Computed values

β-Si3N4(0001) with 6.0 NH2 and 6.0 NH per nm², Si atom (in C4H12NSi; bonded to N and 2 C, and to N of the surface) of the adsorbed product of the step N-H* + SiMe2(NMe2)2 → N-SiMe2(NMe2)* + HNMe2, coverage 0.67 per nm²
functional: PBEsol ΔSCF on r2SCAN+rVV10 geometries
remark: its lab check passed, but had no case like this; the product may have lower forms
Si 2p3/2 binding energy (referenced to the vacuum level of the adsorbate-free surface, calibrated to one measured line): 104.79 eV
Si 2p3/2 BE shift from the substrate signal: 0.24 eV

a-SiO₂ with CH₃ bonded to surface Si at 4.1 groups/nm², surface Si atom (bonded to 2 O and C, and to O of the adsorbate; 1.8 Å below the adsorbate-free surface's top heavy atom) beside reacted hexafluoroacetylacetone (enol) (turned into C6H5F6O2 (with CH3 from the slab, on Si)), adsorbed at a surface density of 0.69 × 10¹⁴ per cm²
functional: r2SCAN ΔSCF on r2SCAN+rVV10 geometries
remark: its lab check passed, but had no case like this; one small patch, and a learned potential made the glass; other products may be lower
Si 2p3/2 binding energy (referenced to the vacuum level of the adsorbate-free surface, calibrated to one measured line): 107.50 eV
Si 2p3/2 BE shift from the substrate signal: -0.59 eV
initial-state contribution to the substrate-referenced silicon 2p3/2 binding-energy shift: -0.42 eV
final-state (screening) contribution to the Si 2p3/2 binding energy shift from the substrate line: -0.17 eV

bare Si(100) p(2×2) surface with tilted dimers, surface Si atom (bonded to 3 Si, and to Si of the adsorbate; 0.3 Å below the adsorbate-free surface's top heavy atom) beside reacted SiH(NMe2)3 (split into C4H13N2Si (on Si) and C2H6N (on Si)), adsorbed at a surface density of 0.85 × 10¹⁴ per cm²
functional: HSE06 ΔSCF on r2SCAN+rVV10 geometries
remark: its lab check passed, but had no case like this; other products may be lower
Si 2p3/2 binding energy (referenced to the vacuum level of the adsorbate-free surface, calibrated to one measured line): 104.53 eV
Si 2p3/2 BE shift from the substrate signal: 0.24 eV

clean NiSi(010) slab (Miller indices referred to the Pnma cell with b shortest), surface Si atom (bonded to 4 Ni and Si, and to C of the adsorbate; 0.1 Å above the adsorbate-free surface's top heavy atom) beside intact adsorbed EtCOOH, adsorbed at a surface density of 0.89 × 10¹⁴ per cm²
functional: PBEsol ΔSCF on r2SCAN+rVV10 geometries
remark: its lab check passed, but had no case like this; the thin slab distorts; the surface is metastable, as it has a lower form; at best metastable, as a reacted form is lower; a bond of the surface opens
binding energy E_b of the silicon 2p3/2 level with respect to the Fermi energy after calibration to one experimental line: 99.37 eV
Si 2p3/2 BE shift from the substrate signal: -0.40 eV